Calculated properties

## gaseous MoMe, name: methylmolybdenum
ωB97M-V without VV10//ωB97X-D3(BJ) results
dipole moment: 2.02 D

## Si(100)-(2×1), with one Cl on each dimer atom, N atom (bonded to 2 H and C, and to Si of the surface; donating an H bond to Cl) of intact adsorbed BuNH2, coverage 0.85 per nm²
r²SCAN on r²SCAN+rVV10 geometries results
Bader charge of N (ground state): -1.44 e
Bader charge of N (with the core hole, counting its charge): -1.40 e
adsorbate's gain of Bader electrons with the core hole (which overstates the charge transfer): 0.22

## Co on the Si sublattice at the Σ5 (310)[001] symmetric tilt GB of CoSi2 with the fluorite structure, most stable site, one antisite atom per 0.89 nm²
r2SCAN meta-GGA results
shortest Co-Si distance from the antisite atom: 2.26 Å
shortest Co-Co distance from the antisite atom: 2.51 Å
Bader charge of the Co antisite atom: -0.35 e
Hirshfeld magnetic moment of the Co antisite atom: 0.00 μB
Voronoi volume of the Co antisite atom: 12.3 Å³

## amorphous GeS2, one He atom, at one cell's bottleneck, centred 2.71 Å from the nearest atom of the undisturbed glass, closest contact He to S 2.75 Å
transition-state theory on r²SCAN+rVV10 results
remark: not checked against measurements; a learned potential made the glass; uncertain by an order of magnitude or more; a real film may be far more permeable
log10 of the permeability in mol/(m s Pa) (that cell's, dilute gas, 25 °C): -15.8
log10 of the permeability in mol/(m s Pa) (that cell's, dilute gas, 200 °C): -14.7
log10 of the permeability in mol/(m s Pa) (that cell's, dilute gas, 400 °C): -14.2

## a 5-layer stack of WSe2 in AbA CaC BcB CbC BcB stacking, sites lettered from the bottom, anions in capitals
rev-vdW-DF2 with spin-orbit coupling results
remark: not checked against measurements
valence band maximum relative to the vacuum above (at K): -4.979 eV
share of the valence band maximum on layer 1 from the bottom: 99 %
share of the valence band maximum on layer 2 from the bottom: 1 %
share of the valence band maximum on layer 3 from the bottom: 0.00 %
share of the valence band maximum on layer 4 from the bottom: 0.00 %
share of the valence band maximum on layer 5 from the bottom: 0.00 %

## peracetic acid oxidation of the Ge–Ge bond of the Ge model cluster GeF3–GeH3 in water, 3 further explicit waters, etchant at 1 mol/L, multistep oxidation
LC-ωPBE-D3(BJ)/SMD//B3LYP-D4 results
remark: this method missed its lab check; no saddle was found, so a constrained structure stands in for it
Gibbs energy of the third transition state relative to the separated reactants (Ge-O forms, 25 °C): 34.6 kJ/mol

## the gas-phase dissociative ionization e⁻ + TaF2(OH) → TaF2 + OH⁺ + 2 e⁻
ωB97M-V//ωB97X-D3(BJ) results
remark: not checked against measurements; a ground state's spin is unsure
thermochemical threshold energy at 0 K: 18.67 eV

## pristine Ir(111), O atom (in MoO2; bonded to Mo) of the adsorbed product of the step MoO2Cl* → MoO2* + Cl* (earlier: MoO2Cl2 dissociates at its bond to Cl), coverage 0.98 per nm²
r²SCAN+rVV10 results
remark: the product may have lower forms
bond length O-Mo: 1.69 Å
height above the adsorbate-free surface's top heavy atom: 3.5 Å

## a Ga dangling bond (backed by three N) near the interface of Al2O3 on Al0.25Ga0.75N(0001), 0.9 Å into the Al0.25Ga0.75N from interface 1, the Ga face, (0001), of Al0.25Ga0.75N against Al2O3, total charge 0, reaction: Ga-H + H2O → Ga-OH + H2
HSE06 hybrid DFT results
remark: one path at one site in one model; the products have a lower arrangement; not checked against measurements
reverse barrier: 0.82 eV
reaction energy (final less initial state): 0.01 eV

## C [Fd-3m], As on C's site next to Mg on C's site, in its lowest form at each charge
r2SCAN meta-GGA results
relaxation volume (charge +1, Fermi level at the valence band top): 17.7 Å³
relaxation volume (charge +1, Fermi level at the conduction band bottom): 18.5 Å³
slope of the formation energy with tensile biaxial strain in the (001) plane (charge +1, Fermi level at the valence band top): -887 meV/%
slope of the formation energy with tensile strain under uniaxial stress along [110] (charge +1, Fermi level at the valence band top, minimum over orientations): -605 meV/%
slope of the formation energy with tensile strain under uniaxial stress along [110] (charge +1, Fermi level at the valence band top, maximum over orientations): -271 meV/%

## polar orthorhombic (Pca21) ZrO2 with Y on 6.25% of the cation sites and compensating vacancies on 1.56% of the O sites, (001) film at +2% biaxial strain, one quasi-random Zr30Y2O63 cell, uniform polarization reversal with the polar and spacer layers swapping roles
DFT-LDA results
remark: not checked against measurements
energy of the reversed state relative to the start, with the dopants left in place: 11.3 meV per formula unit
spontaneous polarization (half the charge switched along c): 45.0 μC/cm²

## amorphous HfO2 with 6.7 OH/nm², reaction C3H9Si* + H2O → C3H10OSi + H* at a full inhibitor layer of (diethylamino)trimethylsilane (bound by SiMe3(NEt2) + H* → SiC3H9* + C4H11N; 2.5 per nm²), 1.19 nm² cell
r²SCAN+rVV10 results
remark: one patch of a glass that a learned potential made
Bader charge of the reacting Si atom at the transition state: 3.04 e
Bader charge of the reacting H atom at the transition state: 0.63 e